Computed values

Crystal, Symmetry, System, Method, Remark, Result
Ge₇Si₄C, Cm, "neutral silicon vacancy (V_Si) (site 3 of 4), 36-atom supercell", HSE06, -, electronic DOS in a window of about ±0.4 eV centered on the Fermi energy 0.110 states/eV per atom
Nb₆PtAg, Pm3̄, "lithium at the silver position (Li_Ag), 1 in every 4 substituted", r2SCAN+rVV10, -, electronic DOS in a window of about ±0.4 eV centered on the Fermi energy 0.970 states/eV per atom
ScZr₃O, Pm3̄m, "bismuth at the scandium position (Bi_Sc), 1 in every 8 substituted", HSE06, -, electronic DOS in a window of about ±0.4 eV centered on the Fermi energy 0.654 states/eV per atom
Zr₅Si₃, Fmmm, "aluminum at the silicon position (Al_Si) (9-fold site), 1 in every 12 substituted", GGA-PBEsol, -, electronic DOS in a window of about ±0.4 eV centered on the Fermi energy 0.940 states/eV per atom
CaCd2, P63/mmc, -, GGA-PBEsol, -, electronic DOS in a window of about ±0.4 eV centered on the Fermi energy 0.489 states/eV per atom
Ba2MgGa4Al3, C222, "In substituting for Ga (site 3 of 3), 1 in 12", r²SCAN, -, electronic DOS in a window of about ±0.4 eV centered on the Fermi energy 0.293 states/eV per atom
Ti3Ta2NbRu6, P4mm, "neutral Ti vacancy (site 1 of 3), 24-atom cell", r2SCAN+rVV10, -, electronic DOS in a window of about ±0.4 eV centered on the Fermi energy 0.543 states/eV per atom
MgMnIn₄S₈, R3m, -, GGA-PBEsol, doubtful, electronic DOS in a window of about ±0.4 eV centered on the Fermi energy 0.122 states/eV per atom; electron spin polarization in an energy window around EF 67.26 %
MgNi2In4, R-3m, "Zn substituting for Ni, 1 in 8", r2SCAN+SOC, -, electronic DOS in a window of about ±0.4 eV centered on the Fermi energy 0.434 states/eV per atom
La₂Au₄GaSi₃, P4̄m2, -, GGA-PBEsol, -, electronic DOS in a window of about ±0.4 eV centered on the Fermi energy 0.363 states/eV per atom
super-Cmcm indium antimonide, -, -, HSE12, -, electronic DOS in a window of about ±0.4 eV centered on the Fermi energy 0.268 states/eV per atom
PbSiC₂, Amm2, -, LDA, -, electronic DOS in a window of about ±0.4 eV centered on the Fermi energy 0.236 states/eV per atom